Calculated properties

1. originally bare (010) face of alpha-MoO3 after uptake of 1.5 HF molecules per square nanometer, 1.29 nm² cell: rev-vdW-DF2//r²SCAN+rVV10 (remark: the slab may be too thin) shift of the vacuum level from the unmodified surface (against the potential deep in the slab) 0.00 eV
2. wurtzite AlN, (0001) film at -2% biaxial strain, uniform polarization reversal through the layered hexagonal structure: PBEsol (remark: not checked against measurements) switching barrier 567.5 meV per formula unit
3. amorphous InGaZnO4, O atom (bonded to 2 In and 1 Ga; 3.03 Å from the defect) at interstitial H (charge +1; as a hydroxyl; nearest metals Zn at 2.3 Å, In at 2.5 Å, In at 2.6 Å, Ga at 2.8 Å and Zn at 3.0 Å): r2SCAN (remark: not checked against measurements; a learned potential made the glass; without the cell's charged background, about 0.2 eV higher per unit of positive charge; with the core hole its sign may differ) initial-state O 1s binding-energy shift (relative to its element's mean in the defect-free film) -0.23 eV, initial-state O 1s binding-energy shift (relative to the same atom without the defect) 0.00 eV
4. H-covered Si(001)-(2×1) with unrebonded SB step edges, apart from the reacting sites, reaction Si2H6(g) → Si2H5* + H* (dissociative adsorption) at two neighbouring atoms of a step's edge (bare Si and bare Si), 4.73 nm² cell: r²SCAN+rVV10 (remark: this method missed its lab check on barriers; a spin crossing wasn't calculated; its electronic state is in doubt) activation barrier (from the adsorbed state) 0.20 eV, transition-state energy (relative to the separated reactants) -0.18 eV, reverse barrier 2.28 eV, overall barrier (largest rise from any state to a later one) 0.20 eV
5. (001)Si/Si4O5N2 structure, Si atom (bonded to 2 O at 1.62 to 1.63 Å, 1 N at 1.72 Å and 1 S at 2.12 Å; bonded to the added S; 5.2 Å into the amorphous Si4O5N2 from the interface) at an N dangling bond (backed by two Si) with S in place of the N (charge 0; 4.8 Å into the amorphous Si4O5N2 from the interface) in a stack: r²SCAN ΔSCF on HSE06 geometries (remark: atoms' shifts narrowly missed their lab check; one small model of the interface; the frozen core made Si's shifts 12% too large in test molecules; includes this model's interface dipole) core-level Si 2p binding-energy shift (relative to the mean line inside the Si without the defect) 3.44 eV
6. RhAl in Pm-3m, No. 221: RPBE on rescaled r²SCAN geometries (remark: not checked against measurements) bulk ballistic conductance per area at 300 K (along [110]) 0.420 ×10¹⁵ S/m²
7. TaSi2 in P6222, No. 180, substitutional Se on the Si site at a stacking fault on the (0001) plane, with a shift of 1/6[2-1-10]: RPBE on r²SCAN geometries (remark: not checked against measurements) segregation energy (on the site nearest the fault plane, negative if bound) -0.264 eV, segregation energy (on the lowest site near the fault, negative if bound) -0.563 eV
8. 180° domain wall on (110) in polar orthorhombic (Pca21) Zr0.75Hf0.25O2, with the tetragonal pattern kept and the polar layers in register, cations ordered with one Hf in each 12-atom cell: r²SCAN+rVV10 mean bond length of Zr (inside a domain) 2.160 Å, mean bond length of Hf (inside a domain) 2.144 Å, mean bond length of Zr (at the wall) 2.178 Å, mean bond length of Hf (at the wall) 2.211 Å, mean bond length of Hf (at the moving wall's transition state) 2.196 Å, mean bond length of Zr (at the moving wall's transition state) 2.216 Å
9. amorphous In-Ga-Zn oxide (In:Ga:Zn = 4:2:3), Ga atom (bonded to 4 O at 1.80 to 1.89 Å) (the lower in coupling of 2 such), defect-free, quenched sample 2: r²SCAN with semicore states (remark: such values missed their lab check; a learned potential made the glass) quadrupole coupling C_Q of ⁷¹Ga 16.9 MHz
10. an O vacancy with added F near the interface of amorphous HfO2 on amorphous In2O3, 1.0 Å into the amorphous HfO2 from interface 1: HSE06 (remark: one site in one model; a lower structure may be missing; not checked against measurements) binding energy (positive if bound) relative to a free F atom (Fermi level at the VBM of amorphous In2O3) 3.00 eV, binding energy (positive if bound) relative to a free F atom (Fermi level at mid-gap of amorphous In2O3) 4.01 eV, binding energy (positive if bound) relative to a free F atom (Fermi level at the CBM of amorphous In2O3) 5.03 eV
11. Ir in Fm-3m, No. 225, isolated [110] wire in vacuum, 0.63 nm in diameter,, 6 atoms per repeat: RPBE on rescaled r²SCAN geometries (remark: this method missed its lab check on elements' work functions; the relaxation wasn't fully converged) work function 5.00 eV
12. the gas-phase dissociative ionization e⁻ + MgEt(OH) → Mg(OH)⁺ + C2H5 + 2 e⁻: PBE0-D3(BJ)//ωB97X-D3(BJ) (remark: not checked against measurements) thermochemical threshold energy at 0 K 9.79 eV
13. Si(CH3)3(N(CH3)2)* on Mo(110): detailed balance with unit sticking on r²SCAN+rVV10//rev-vdW-DF2 (remark: the same calculation in rev-vdW-DF2 missed its lab check on binding energies) log10 of the desorption rate constant in s⁻¹ (200 °C) 4.7, log10 of the desorption rate constant in s⁻¹ (300 °C) 7.0, log10 of the desorption rate constant in s⁻¹ (400 °C) 8.7
14. two-atom system of uncharged Mo and Xe in free space, lowest electronic state found, relative to the separate atoms: scalar-relativistic Hartree-Fock (remark: not checked against measurements) interaction energy (2.4 Å apart) 2.464 eV, interaction energy (2.6 Å apart) 1.403 eV, interaction energy (2.8 Å apart) 0.848 eV, interaction energy (3 Å apart) 0.541 eV, interaction energy (3.25 Å apart) 0.326 eV, interaction energy (3.5 Å apart) 0.202 eV
15. HfZrO4 in Pc, No. 7, substitutional Cu on the Hf site (Cu_Hf), polar orthorhombic phase, Hf and Zr in alternate (001) planes, charge +1, spin 2, about C1 symmetry, nucleus: Zr with 7 O at 2.04 to 2.30 Å, 3.62 Å from the atom with the most spin: PBEsol on HSE06 geometries (remark: not checked against measurements; this charge is never the stable one; a lower, rearranged state exists; not a gapped ground state in this method) quadrupole coupling eQVzz/h of ⁹¹Zr 19.9 MHz
16. non-crystalline SiO2 with 4.1 surface OH groups per square nanometer, reaction C2H2N3* + H2O → triazole + OH* at a full inhibitor layer of 1,2,4-triazole (bound by triazole + OH* → C2H2N3* + H2O; 3.4 per nm²), 1.45 nm² cell: ωB97M-V//r²SCAN+rVV10 (remark: r2SCAN+rVV10 missed its lab check on layers' densities and losses; one patch of a glass that a learned potential made; the slab has a lower form) activation barrier (from the adsorbed state) 0.39 eV, transition-state energy (relative to the separated reactants) -0.19 eV, reaction energy (from the separated reactants to the adsorbed products) -0.98 eV, reaction energy (from the separated reactants to the separated products) -0.27 eV, desorption energy of the gaseous product 0.71 eV
17. reaction Ru(PhEt)(chd)* → Ru(cyclo[C(CHCH3)CHCHCHCHCH])(chd)* + H* on Ru(0001) precovered with 1.3 PhEt per nm², 1.59 nm² cell, PhEt: ethylbenzene, chd: 1,3-cyclohexadiene: optB88-vdW//rev-vdW-DF2 (remark: the same calculation in rev-vdW-DF2 missed its lab check on clean surfaces' barriers) activation barrier from the adsorbed reactant 0.49 eV, energy of the transition state less that on the clean surface, both relative to the gas 0.59 eV
18. reaction Al(CH3)(Cp)* → Al(Cp)* + CH3* on Al/Ir-terminated IrAl(110): harmonic transition-state theory on r²SCAN+rVV10//rev-vdW-DF2 (remark: the same calculation in rev-vdW-DF2 missed its lab check on barriers) log10 of the forward rate constant in s⁻¹ (200 °C) -5.4, log10 of the forward rate constant in s⁻¹ (300 °C) -2.3, log10 of the forward rate constant in s⁻¹ (400 °C) 0.0, log10 of the backward rate constant in s⁻¹ (300 °C, per site at unit coverages) 1.6
19. Ta(CH3OH)(CH3O)2N adsorbed on the nitrogen-terminated (10-11) face of epsilon-phase TaN: rev-vdW-DF2 shortest bond from adsorbate Ta to surface N 2.07 Å, shortest bond from adsorbate Ta to surface Ta 2.75 Å, shortest bond from adsorbate O to surface Ta 2.10 Å, shortest bond from adsorbate N to surface Ta 2.03 Å, longest Ta-O bond length within the adsorbate 2.28 Å, longest C-O bond length within the adsorbate 1.45 Å
20. Al3Sc in Pm-3m, No. 221, substitutional Cu on the Sc site (Cu_Sc): optB86b-vdW on r²SCAN geometries (remark: not checked against measurements) solution energy (against bulk Cu and bulk Sc) 2.59 eV
21. rutile TiO2 with 1 La for Ti and 1 P for Ti in 8 formula units, lowest arrangement found, stress-free, space group P1, the ideal rutile cell's axes a ≤ b: r²SCAN+rVV10 (remark: not checked against measurements; the rutile cell is partly reconstructed; undoped rutile TiO2 comes out much too soft; includes local shifts around the defects) mean polar displacement of Ti along a 0.026 Å, mean polar displacement of Ti along b 0.059 Å, mean polar displacement of Ti along c 0.077 Å, ionic polarization from formal charges 49.6 μC/cm²
22. m-HfO2(-111) surface with mixed hydroxylation, 2.3 bridging and 2.3 terminal OH per nm², reaction O-H* + O-HfBr3* → (O)2HfBr2* + HBr (later ligand exchange; following O-H* + HfBr4 → O-HfBr3* + HBr; the grafted Hf is bonded to two O and one OH of the surface), 1.31 nm² cell: HSE06-D3(BJ)//r²SCAN+rVV10 (remark: r2SCAN+rVV10 missed its lab check on barriers; a lower path may exist; other bonds change too; the saddle may be that of another motion) activation barrier 2.03 eV, reverse barrier (from the adsorbed products) 0.07 eV, overall barrier (largest rise from any state to a later one, desorption included) 2.63 eV
23. gas-phase dissociative ionization e⁻ + Ru(allyl)2(CO)2 → Ru(allyl)(CO)2⁺ + allyl + 2 e⁻: B2GP-PLYP-D3(BJ)//ωB97X-D3(BJ) (remark: not checked against measurements) thermochemical threshold energy at 0 K 9.95 eV
24. W(110) with 3.5 F per nm² on its terrace, etch step *WF2 + *F → WF3(g) (the W is an adatom, and takes F from the terrace), 1.13 nm² cell: RPBE//r²SCAN+rVV10 (remark: not checked against measurements; the open-shell product is less sure) reaction energy (to the separated products) 4.00 eV, desorption energy of the gaseous product 3.13 eV, desorption energy of the gaseous product (from its lowest adsorbed form found) 4.11 eV